Simulation summary

Ag3In3SnSb in Pm
functional: r2SCAN+rVV10
D(E) averaged from about 0.2 eV below to about 0.2 eV above EF: 0.361 states/eV per atom